PBE+U predicts that barium nickel aluminum oxide (Ba₂NiAl₃O₈) (space group #4) has a magnetic moment of 0.21 μB/atom. PBEsol predicts that Ruddlesden–Popper Ba₃Zr₂O₇ has a volume of 15.8 Å3/atom. PET-MAD-S 1.6 (machine-learned potential) predicts that yttrium scandium indium nitride (Y₂ScInN₄) (space group #119) has a formation energy of -1.51 eV/atom. PBE0 gives alpha-quartz-type FePO₄ (space group #152) (biaxially strained by -1.5% in the (112̄0) plane) (remark: not the ground state) a calculated Eg of 4.80 eV.